First-principles data

Within DFT (r2SCAN), AlBSb₂ in R3m is found to have an enthalpy of formation of 0.2 eV atom⁻¹. AlKF₄ in I-4m2 was studied in DFT (PBEsol), where its enthalpy of formation equals -3.2 eV atom⁻¹. NbBr5 in I4/m was studied in r²SCAN+D3(BJ), where its enthalpy of formation equals -1.1 eV atom⁻¹. Experimentally, NbBr5 (monoclinic) has a formation enthalpy of -0.96 eV/atom (298 K). Co3NiGeSi3 in Pm was studied in DFT (LDA) (remark: doubtful: it includes the strain energy of another functional's geometry), where its enthalpy of formation equals -0.6 eV atom⁻¹. Within MACE-MPA-0 (machine-learned potential), HfGeO₄ in P-4m2 is found to have an enthalpy of formation of -2.5 eV atom⁻¹. Within PET-OMat-S (machine-learned potential), Al₃Mo in P4/mmm is found to have an enthalpy of formation of 0.0 eV atom⁻¹. MoW₂TaSe₈ in Pmm2 was studied in PET-OMat-S (machine-learned potential) (remark: doubtful: it includes the strain energy of another functional's geometry), where its enthalpy of formation equals -0.6 eV atom⁻¹. 2H-CuInO2 in P63/mmc was studied in MACE-MPA-0 (machine-learned potential), where its enthalpy of formation equals -1.3 eV atom⁻¹. Within DFT (PBE), MnCsI₃ in P6₃/mmc is found to have an enthalpy of formation of -1.0 eV atom⁻¹. NaCs₅Se₃ in P-62m was studied in PET-MAD-S 1.6 (machine-learned potential), where its enthalpy of formation equals -1.2 eV atom⁻¹. CdLa2P2Te in P-6m2 was studied in PET-OMat-S (machine-learned potential), where its enthalpy of formation equals -1.0 eV atom⁻¹. Within MACE-MPA-0 (machine-learned potential), TaTiSiGe in Pmmm is found to have an enthalpy of formation of -0.3 eV atom⁻¹. TiSnSe4 in P2/m was studied in DFT (r2SCAN) (remark: doubtful: it includes the strain energy of another functional's geometry), where its enthalpy of formation equals -0.8 eV atom⁻¹. TiZnLa₂O₆ in R-3 was studied in MACE-MPA-0 (machine-learned potential), where its enthalpy of formation equals -3.1 eV atom⁻¹. Within rev-vdW-DF2, SbGaSe₂Te in P3m1 is found to have an enthalpy of formation of -0.3 eV atom⁻¹. MoTaN in P3m1 was studied in PET-OMAD-S (machine-learned potential), where its enthalpy of formation equals -0.7 eV atom⁻¹.